First-principles data

Ga in place of one Ni atom 0.1 Å below the Ni/Si-terminated NiSi(010) surface, axes b < a < c, Ga relaxes off the site by rev-vdW-DF2 → height of Ga relative to the top atomic plane of the clean surface 0.68 Å, Δr(Ga) relative to the lattice site 1.01 Å, shortest d(Ga–Ni) 2.40 Å, shortest d(Ga–Si) 2.68 Å, partial charge on Ga from Bader analysis 0.29 e, maximum displacement of the host atoms 1.11 Å